Computed values

* LiIrIn2 (space group Fm-3m), r2SCAN structure: LAK + Boltzmann transport with a constant mean free path (remark: not checked against measurements) transverse orbital magnetoresistance Δρ/ρ (averaged over three axes, with field times mean free path at 100 T nm) 0.36 %, transverse orbital magnetoresistance Δρ/ρ (averaged over three axes, with field times mean free path at 1000 T nm) 15 %, longitudinal orbital magnetoresistance Δρ/ρ (averaged over three axes, with field times mean free path at 100 T nm) 0.30 %, longitudinal orbital magnetoresistance Δρ/ρ (averaged over three axes, with field times mean free path at 1000 T nm) 11 %
* Ba1 Pd1 Sn3 (space group I4mm, #107), r2SCAN structure: LAK + Boltzmann transport with a constant mean free path (remark: the same calculation in r2SCAN missed its lab check) apparent carrier density from the size of the mean Hall coefficient at 295 K 3.79 ×10²² cm⁻³, Hall mobility at 295 K per nm of mean free path 0.833 cm²/(V s)
* amorphous ternary oxide containing gallium and zinc in a mole ratio of 2 to 1, Ga atom (neighbours O at 1.84, 1.85 and 1.90 Å; H at 1.63 Å; nearest metal Ga at 3.12 Å; 1.63 Å from the defect) at an O vacancy holding one H (charge 0; as H on metal; the missing O was bonded to 3 Ga; nearest metals Ga at 1.6 Å, Ga at 1.9 Å, Ga at 2.1 Å, Ga at 3.6 Å and Ga at 3.6 Å): HSE06 on r²SCAN geometries (remark: not checked against measurements; a learned potential made the glass; this method's Ga and In couplings were 30 to 70% too small in two measured radicals; the isotropic part lacks core polarization; this form is never the stable one in HSE06) isotropic ⁶⁹Ga hyperfine coupling 587 MHz, principal ⁶⁹Ga hyperfine value (smallest in size) 559 MHz, principal ⁶⁹Ga hyperfine value (middle in size) 561 MHz, principal ⁶⁹Ga hyperfine value (largest in size) 641 MHz
* Al1 Ir1 (space group Pm-3m, #221), free-standing [111] nanowire (d = 0.81 nm), 20 atoms per repeat, as Al10Ir10: r2SCAN meta-GGA mean change in bond length on relaxing from the ideal cut -1.6 %, largest distance between nuclei across the wire 7.1 Å
* gas-phase dissociation Ti(CH2SiMe3)Cl3 → TiCl3 + CH2SiMe3: B2GP-PLYP-D3(BJ)//ωB97X-D3(BJ) (remark: not checked against measurements) bond dissociation energy at 0 K 2.59 eV
* thermal ALD of PtSi on Si-terminated PtSi(011) (axes b < a < c) from Pt(CH3)3Cp, then Si2Cl6, then H2, doses: 10 Pa for 2 s then 100 Pa for 10 s then 100 Pa for 10 s, with 5 s purges: a mean-field microkinetic model on rev-vdW-DF2 (worse than guessing on published processes) (remark: this model missed its lab check; the model has no sink for the precursor's carbon, so any that stays limits growth; saturation is unsure, as dense layers rebuild the surface; self-limited growth, off the film's composition) net Pt growth per cycle (400 °C) 1.2 atoms/nm², net Si growth per cycle (400 °C) 0.089 atoms/nm²
* p(2×2) asymmetric-dimer reconstruction of clean Si(100), C atom (in C2F3O2; bonded to 2 O and C, and to Si of the surface) of reacted CF3COOH (split into C2F3O2 (on Si) and H (on Si)), coverage 0.85 per nm²: PBEsol ΔSCF on r²SCAN+rVV10 geometries (remark: not checked against measurements; other products may be lower) core-level C 1s binding-energy shift (relative to C bonded to 2 O and C in gaseous CF3COOH) -4.18 eV
* non-crystalline Na2Si2O5, reaction Na-O + H2O → Na-OH + H-O of one molecule with one Na-O bond, at one 2.2 Å bond picked for a low transition state and for a low product, with the attacked Na bonded to 3 O, and the leaving O to 1 Si and 2 Na at angles of 87° and 145° to the bond, in the product: r²SCAN+rVV10 (remark: a learned potential made the glass; other bonds change too; the product is barely a minimum) Bader charge of the attacked Na 0.88 e, Bader charge of the leaving O -1.49 e, Bader charge of the molecule's O -1.43 e, Bader charge of the transferred H 0.65 e
* acid ionization C3H4NS⁺(aq) ⇌ H⁺(aq) + C3H3NS(aq), ligand, in any protonation state: thiazole: PBE0-D3(BJ)/SMD//B3LYP-D4 with 12 explicit outer waters (remark: the method's mean absolute error on like measurements is 1.6 log units) pKa at 25 °C 1.0
* wurtzite gallium nitride (space group P63mc, #186), aluminum-nitrogen pair (Al_Ga–N_i), charge +2, spin 1/2, about C1 symmetry, nucleus: Ga with 4 N at 1.94 to 1.96 Å, 3.95 Å from the atom with the most spin: HSE06 hybrid DFT (remark: the isotropic part lacks core polarization) isotropic ⁶⁹Ga hyperfine coupling a -7.79 MHz, axial ⁶⁹Ga hyperfine coupling b (A∥ = a + 2b) 0.48 MHz
* rutile TiO2 (space group P42/mnm), Fe on Ti's site, charge +2, spin 2, about Cs symmetry, nucleus: O with 1 Fe at 1.90 Å and 2 Ti at 2.21 to 2.23 Å, 1.9 Å from the atom with the most spin: DD-PBE0 on HSE06 geometries isotropic ¹⁷O hyperfine coupling a -11.2 MHz, axial ¹⁷O hyperfine coupling b (A∥ = a + 2b) -28.3 MHz, quadrupole coupling eQVzz/h of ¹⁷O -9.57 MHz, net spin on the atom (in its Voronoi cell) 0.734 electrons
* reaction H3PO4 + Si(OH)3(OAl(OH)2(H2O)) → Si(OH)3(OP(O)(OH)2) + Al(OH)3(H2O) in aqueous solution, undissociated molecules at 1 mol/L in pure water, no explicit solvent: LC-ωPBE-D3(BJ)/SMD//B3LYP-D4 (remark: checked against only a few measurements) Gibbs energy of reaction at 25 °C 23.5 kJ/mol
* Mo(CO)6* on the Mo/N-terminated β-Mo2N(001) surface: rev-vdW-DF2 (remark: this method missed its lab check on binding energies) harmonic free energy of adsorption at 10 Pa (200 °C) -2.02 eV, harmonic free energy of adsorption at 10 Pa (300 °C) -1.70 eV, harmonic free energy of adsorption at 10 Pa (400 °C) -1.38 eV
* amorphous In-Ga-Zn oxide (In:Ga:Zn = 1:3:6), O atom (of those within 4 Å) whose 1s level changes most at an O vacancy (charge 0): r²SCAN with half a core hole (remark: such values missed their lab check; a learned potential made the glass; some sites may ionize in a larger cell; some sites include a lasting rearrangement of the glass) centroid of the O K-edge absorption (over 528 to 548 eV, with 1 eV broadening, calibrated to ZnO's measured peak, mean over 17 sites) 538.83 eV, centroid of the O K-edge absorption (over 528 to 548 eV, with 1 eV broadening, calibrated to ZnO's measured peak, lowest of 17 sites) 538.50 eV, centroid of the O K-edge absorption (over 528 to 548 eV, with 1 eV broadening, calibrated to ZnO's measured peak, highest of 17 sites) 539.34 eV, scatter (1σ) of the centroid of the O K-edge absorption (over 17 sites) 0.25 eV, centroid of the O K-edge absorption (over 528 to 548 eV, with 1 eV broadening, calibrated to ZnO's measured peak, mean over the 3 sites where it's bonded to 2 Ga and 1 Zn) 539.04 eV, centroid of the O K-edge absorption (over 528 to 548 eV, with 1 eV broadening, calibrated to ZnO's measured peak, mean over the 6 sites where it's bonded to 1 Ga and 3 Zn) 538.91 eV
* pseudomorphic Al0.25Ga0.75N on GaN(0001), N atom (bonded to 1 H at 1.00 Å and 3 Ga at 1.95 to 1.96 Å; bonded to the added H; 1.2 Å into the GaN from the interface at the N face (000-1) of GaN) at interstitial H (charge +1; 0.2 Å into the GaN from the interface at the N face (000-1) of GaN) in a stack: HSE06 ΔSCF (remark: atoms' shifts narrowly missed their lab check; one small model of the interface; the alloy is an ordered stand-in) core-level N 1s binding-energy shift (relative to the same atom without the defect) 1.27 eV
* decomposition of surface-bound PH2 to surface-bound PH and hydrogen adatom on Co(0001): optB88-vdW//rev-vdW-DF2 (remark: not checked against measurements) reaction energy (each species adsorbed separately) -0.50 eV
* gas-phase dissociative ionization e⁻ + Si(NMe2)2(OMe) → Si(NMe2)(OMe) + NMe2⁺ + 2 e⁻: r²SCAN-D4//ωB97X-D3(BJ) (remark: not checked against measurements; a ground state's spin is unsure; the ion is taken intact, though it has a lower isomer) thermochemical threshold energy at 0 K 10.52 eV
* transition structure for formation of WHF5 and AlH2F via gas-phase ligand exchange of WF6 with AlH3, singlet path, step 1 of 2: ωB97X-D3(BJ) magnitude of the imaginary frequency 203 cm-1, total Hirshfeld charge on the first reactant's atoms 0.19 e
* borophosphosilicate glass (Si28B6P4O75, B:P:Si = 3:2:14), reaction P-O + H2 → P-H + H-O of one molecule with one P-O bond, at one 1.56 Å bond picked as typical, with the attacked P bonded to 4 O, and the leaving O to 1 P and 1 Si at an angle of 147° to the bond: rev-vdW-DF2 on r²SCAN+rVV10 geometries (remark: not checked against measurements; the glass is a bond-switching model) energy of the molecule beside the bond before it reacts (relative to the free gas and the empty glass) -0.13 eV
* Al(CH3CH(CH2)CH3)Cl* → Al(CH3CH(CH2)CH3)* + Cl* on Al-terminated Al3Ta(110): optB88-vdW//rev-vdW-DF2 (remark: this method puts whole depositions too far uphill) reaction energy (each species adsorbed separately) 0.45 eV
* Si2H6 on the rutile SnO2 (110) surface, bare, coverage 0.78 per nm², reacted: split into 2 × SiH3 (on O), 1 Si-Si bond opened: rev-vdW-DF2//r²SCAN+rVV10 (remark: not checked against measurements; electrons probably enter the slab's conduction band, so it's sensitive to the cell and method; depends on the slab's thickness; other products may be lower) reactive adsorption energy from the gas (negative if exothermic) -4.20 eV
* polar orthorhombic (Pca21) Hf0.5Zr0.5O2 with Ba on 3.12% of the cation sites and compensating vacancies on 1.56% of the O sites, (001) film at +2% biaxial strain, one quasi-random Zr16Hf15BaO63 cell: r²SCAN+rVV10 density 7.875 g/cm³, effective polar phonon frequency 278 cm-1
* the reaction Ta(CH3OH)(CH3O)2(NH)* → Ta(CH3O)2(NH)* + CH3OH* on N-terminated ε-TaN(10-11): rev-vdW-DF2 Ta-O distance in the transition state (breaking bond) 3.38 Å, magnitude of the transition state's imaginary frequency (rigid slab) 42 cm-1, net Bader charge on the adsorbate in the transition state -0.12 e, zero-point correction to the forward barrier -0.06 eV
* an O vacancy in a stack of amorphous Ta2O5 between TiN(001) electrodes, 9.0 Å from the electrode's outer plane at interface 1, in the amorphous Ta2O5, at a site bonded to 3 Ta, 8.6×10¹³ per cm²: HSE06 hybrid DFT (remark: one site in one model; only metastable here; includes a wider rearrangement of the stack; not checked against measurements) formation energy at the electrode's Fermi level (against O2 molecules) 5.08 eV, scavenging energy to move this site's O into the electrode (negative if favourable) (on an inner site of the electrode's N, which is pushed towards the interface or into it) 5.96 eV, scavenging energy to move this site's O into the electrode (negative if favourable) (in a vacancy of N that the electrode already has) 0.91 eV, energy to move this site's O to the nearer interface (negative if favourable) 1.79 eV